r2SCAN+rVV10 run on In₂O₃ with an amorphous structure, reaction In-O + H2 → In-H + H-O of one molecule with one In-O bond, before the molecule is introduced, representative 2.24 Å In–O bond, attacked In with 6 O neighbours, leaving O with 4 In at 97°, 99°, 111° to the bond (remark: a learned potential made the glass) finished: Bader charge of the attacked In = 1.93 e, Bader charge of the leaving O = -1.31 e